Calculated properties

| compound | symmetry | case | theory | remark | result |
|---|---|---|---|---|---|
| gaseous GaBr3(NHMe2) | - | name: tribromo(dimethylamine)gallium | binary-encounter-Bethe (BEB) theory on G0W0 levels//ωB97X-D3(BJ) | not checked against measurements | incident electron energy at maximum ionization cross section 67 eV |
| Sn-doped tetragonal ZrO2 (P42/nmc) with 6.25% of the cation sites substituted | - | on a (111) polar-phase template at +2% epitaxial strain, in its own energetically favored orientation, one Zr30Sn2O64 quasirandom configuration | r2SCAN | the same calculation in r2SCAN+rVV10 missed its lab check; the tetragonal cell is distorted, and is tetragonal only on average | total energy relative to the ferroelectric orthorhombic (Pca2_1) film 12.5 meV per formula unit |
| Al(CH2CHCH2)Cl* dissociation to AlCl* + CH2CHCH2* on NiAl(100)-Al | - | - | harmonic transition-state theory on RPBE//rev-vdW-DF2 | the saddle has no imaginary mode on a rigid slab; the barrier may be too low, as DFT didn't follow the whole path | log10 of the forward rate constant in s⁻¹ at 200 °C 7.2; log10 of the forward rate constant in s⁻¹ at 300 °C 8.1; log10 of the forward rate constant in s⁻¹ at 400 °C 8.7; log₁₀(k_−1/s⁻¹), reverse step, per site with θ = 1 for each reacting adsorbate, T = 300 °C 0.1 |
| diamond cubic elemental silicon | Fd-3m, #227 | nearest-neighbor C(i)–Au(Si) pair, N↑ − N↓ equivalent to 0 μB at q = -1 and 1 μB at q = -2 | r2SCAN | the same atoms are lower as another defect; the spin is unsure; may be a broken-symmetry spin state; one charge would lose its carrier to a band; such energies were too low in their lab check | vertical luminescence energy for valence-band hole capture, initial defect charge -2 0.77 eV |
| ordered Hf0.5Zr0.5O2 | Pc, #7 | point defect Rh(Hf), polar orthorhombic phase, Hf and Zr in alternate (001) planes, charge 0, spin 1/2, about C1 symmetry, nucleus: Zr with 7 O at 2.08 to 2.30 Å, 3.65 Å from the atom with the most spin | HSE06 | hardly checked against measurements for such a metal; the isotropic part is numerically unsure by about 3 MHz; the isotropic part lacks core polarization | smallest-magnitude principal value of the ⁹¹Zr hyperfine tensor -5.09 MHz; zirconium-91 principal hyperfine coupling (intermediate in magnitude) -5.27 MHz; zirconium-91 principal hyperfine coupling (largest in magnitude) -9.87 MHz |
| atomic H adsorbed on Ru(0001) precovered with 1.9 (MeCp) per nm² | - | simulation cell of 1.59 nm² in the surface plane | r²SCAN+rVV10//rev-vdW-DF2 | the same calculation in rev-vdW-DF2 missed its lab check on clean surfaces | ΔE_form, H2(g) reference -0.77 eV |
| aqueous cleavage of the Si-C bond of SiF3-C≡CH (a cluster model of a low-k film, as made or after a plasma) by water | - | 3 additional explicit water molecules, pure water, associative mechanism | DLPNO-CCSD(T)/CBS//B3LYP-D4 plus ωB97M-V/SMD solvation | this method missed its lab check; the change with temperature is unreliable | lg(k/s⁻¹) per bond from Eyring theory in pure H2O at 80 °C -2.2; lg(k/s⁻¹) per bond from Eyring theory in pure H2O at 160 °C -0.8 |
| prereaction complex for the ligand exchange Pt(CH2CHCH2)2(g) + AlH3(g) → PtH(CH2CHCH2)(g) + AlH2(CH2CHCH2)(g) | - | spin multiplicity 1 | ωB97X-D3(BJ) | - | entropy with respect to the infinitely separated reactants (298 K, 1 bar) -147.5 J/(mol K); platinum–aluminum interatomic distance for the additional bond joining the reactants 2.65 Å; Pt-Al Mayer bond order (extra bond between the reactants) 0.39; Σq_Hirshfeld (atoms of reactant 1) 0.37 e |
| α-cristobalite SiO2(101) with 4.9 × 10¹⁴ OCH3 cm⁻² | - | etch step (*O)3Si(OCH3) + HCl(g) → (*O)3SiCl + CH3OH(g) (HCl replacing OCH3), periodic slab with a lateral area of 1.63 nm² | HSE06-D3(BJ)//r²SCAN+rVV10 | - | theoretical pre-reaction bandgap of the thin slab with surface states 6.95 eV; slab HOMO energy vs. vacuum before the reaction step -7.59 eV; slab LUMO energy vs. vacuum before the reaction step -0.64 eV; theoretical gap between the highest occupied and lowest unoccupied levels of the thin slab at the TS, including surface states 6.45 eV; theoretical E_LUMO − E_HOMO of the reacted thin slab (surface states counted, any gas product removed) 7.10 eV; E_HOMO of the reacted slab (E_vac = 0, any gas product removed) -7.72 eV |
| Si/Ti-terminated C54-TiSi2(131) surface with one top-plane Si atom replaced by Ru | - | axes chosen so that a < b < c | rev-vdW-DF2 | this method missed its lab check on pure metals | substitutional formation energy E_form (Ru supplied by solid ruthenium, Si removed to solid silicon) 1.04 eV; seg. energy (ref. like site at depth 4.6 Å, negative favors this site) -0.37 eV |
| one Co adatom at the A step of Ir(111), the step with a square microfacet | - | - | transition-state theory on PBEsol with r²SCAN+rVV10's prefactor | the same calculation in r2SCAN+rVV10 missed its lab check on barriers; the prefactor is assumed, and may be tenfold off | step-edge exchange rate per path for adatom descent at 25 °C 0.00023 s⁻¹; step-edge exchange rate per path for adatom descent at 100 °C 0.38 s⁻¹; step-edge exchange rate per path for adatom descent at 250 °C 1800 s⁻¹; step-edge exchange rate per path for adatom descent at 400 °C 190000 s⁻¹ |
| Mn-for-Co substitution at the coincidence-site-lattice interface of CoSi2(111) (Si-terminated) and TaN(0001) (WC-type, Ta-terminated) | - | substitutional at the Co site under greatest compression, 0.86 nm² per solute, 7:12 supercell matching, rotation 10.9°, in-plane strain in TaN of -2.2% and -2.2% | r2SCAN | not checked against measurements; an idealized interface, with no sites tried inside the TaN | energy change on moving the solute from a substitutional site in bulk CoSi2 to the segregation site -0.08 eV |
| the reaction EtCpH* → (EtCp)* + H* on Si-terminated NiSi2(111) precovered with 13.0 Si per nm² | - | 1.15 nm² cell, EtCpH: 1-ethylcyclopentadiene | optB88-vdW//rev-vdW-DF2 | the same calculation in rev-vdW-DF2 missed its lab check on clean surfaces' barriers; the surface itself rearranges; the layer rearranges into a higher form than its reference, and a lower one may exist; the barrier may be too high, as the path starts above the reactants' lowest state | reverse reaction barrier with respect to separately adsorbed products 1.20 eV |
| In vacancy near the interface of pseudomorphic In0.5Ga0.5As on InP(001) | - | In0.5Ga0.5As side of interface 1, depth 8.1 Å, 4 As first neighbours | HSE06 | one site in one model; a metastable level; the defect moves or rebonds away from this site; this method missed its lab check; includes rebonding | ε_vert(0→-1) − E_VBM(In0.5Ga0.5As) 0.85 eV; reorganization energy in the final charge state, q = 0 → -1 0.56 eV; ΔQ (0/-1) 22.4 amu^½ Å |
| gaseous Si(NCO)3 | - | name: tris(isocyanato)silicon | binary-encounter-Bethe (BEB) theory on G0W0 levels//ωB97X-D3(BJ) | not checked against measurements | total electron impact ionisation cross-section at 10 eV 0.0751 Å²; total electron impact ionisation cross-section at 12 eV 0.275 Å²; total electron impact ionisation cross-section at 15 eV 1.45 Å²; total electron impact ionisation cross-section at 20 eV 4.19 Å²; total electron impact ionisation cross-section at 30 eV 9.21 Å²; total electron impact ionisation cross-section at 50 eV 14.1 Å² |
| gas-phase reaction WOF4 + HN(CH3)2 → WO(N(CH3)2)F3 + HF | - | - | CCSD(T)//ωB97X-D3(BJ) | the same calculation in ωB97M-V missed its lab check on activation energies; the saddle lies below the separated products; its basis overbinds saddles with such heavy atoms, so the barrier is probably too low | enthalpic barrier at 298 K from infinitely separated reactants along the singlet reaction path 11.8 kJ/mol |
| Ge(110) with a monolayer of H (one on each outermost Ge atom) | - | etch step (*Ge)(*GeH)2GeH + Br(g) → (*Ge)(*GeH)2Ge• + HBr(g) (Br• taking H), periodic slab with a lateral area of 1.36 nm² | RPBE//r²SCAN+rVV10 | r2SCAN+rVV10 missed its lab check on barriers; a barrierless path may exist; a higher saddle may lie on the way; a lower path may exist; other bonds change too; semilocal DFT tends to lower or remove radicals' barriers; the etchant has already bound at the start; the saddle may be that of another motion | activation energy relative to the start of the reaction path 0.59 eV; overall energy barrier (largest increase from any state to a subsequent one, including desorption) 0.59 eV |
| amorphous oxide of In and Zn in the atomic ratio 1:3 | - | O atom (bonded to 4 Zn; 2.48 Å from the defect) at two interstitial H from a split H2 (charge 0; as one H on metal and a hydroxyl; the metals nearest to either H are Zn at 1.6 Å, Zn at 2.3 Å, Zn at 2.4 Å, Zn at 2.4 Å and Zn at 2.6 Å) | HSE06 on r²SCAN geometries | such values missed their lab check; a learned potential made the glass | ¹⁷O quadrupole coupling C_Q (eQV_zz/h) -1.10 MHz |
| bare w-ZnO(10-10) | - | Ti atom (in Cl2Ti; bonded to 2 Cl, and to 4 O of the surface) of the adsorbed product of the step TiCl3* → TiCl2* + Cl* (earlier: TiCl4 dissociates at its bond to Cl), at a coverage of 0.75/nm² | PBEsol ΔSCF on r²SCAN+rVV10 geometries | not checked against measurements; the product may have lower forms; less sure, as electrons probably drifted into a level that the hole pulls down; less sure for a transition metal in a compound | Ti 2p3/2 core-level shift with respect to Ti bound to 4 Cl atoms in gaseous TiCl4 -2.32 eV |
| θ-aluminum(III) oxide | - | nearest-neighbor V(O)–V(O) pair, charge +1, spin 1/2, on the O site with 3 Al at a mean 1.83 Å and the O site with 3 Al at a mean 1.79 Å, about C1 symmetry, nucleus: O with 3 Al at 1.76 to 1.88 Å, 1.78 Å from the atom with the most spin | r²SCAN on HSE06 geometries | this charge is never the stable one | ¹⁷O quadrupole coupling constant 4.02 MHz; atomic spin population (Voronoi partitioning) 0.029 electrons |
| rutile titanium(IV) oxide | P4_2/mnm, #136 | nearest-neighbor Mg(Ti)–Mg(Ti) pair, charge -1, spin 1/2, about C1 symmetry, nucleus: Ti with 6 O at 1.73 to 2.14 Å, 3.98 Å from the atom with the most spin | DD-PBE0 on HSE06 geometries | this charge is never the stable one | ⁴⁷Ti isotropic hyperfine coupling constant -1.04 MHz; dipolar hyperfine constant T for ⁴⁷Ti (A∥ = a_iso + 2T) -0.28 MHz; C_Q(⁴⁷Ti) -31.9 MHz; atomic spin population (Voronoi partitioning) 0.001 electrons |
| bond scission in adsorbed CHCHCHCHCCHCH yielding CHCHCCHCHCHC* + H* on the Ni/Si termination of NiSi(010) (Miller indices for b < a < c) | - | - | rev-vdW-DF2 | not checked against measurements; the surface itself rearranges | reaction energy with each species adsorbed separately -0.76 eV |
| clean Co(0001) surface | - | C atom (bonded to 3 H and C; one of 3 alike) of intact adsorbed tBuCOOH, at a coverage of 1.19/nm² | r²SCAN on r²SCAN+rVV10 geometries | the hole is probably overscreened in this small cell; a charge-transfer final state, so the main line may lie higher | net Bader charge of the core-ionized carbon atom, core-hole charge included -1.14 e; extra electrons in the adsorbate's Bader volumes with the core hole relative to the ground state (overestimate of charge transfer) 0.65 |
| Ba- and W-codoped o-ZrO2 (Pca2₁), Ba at 6.25% and W at 6.25% of the cation sublattice | - | σ = 0, Zr28Ba2W2O64 SQS (one configuration), lowest path found for P reversal of 32 f.u., no constraint on the path | r2SCAN | not checked against measurements; its saddle is one of uniform reversal | polarization reversal barrier 0.2 meV per formula unit |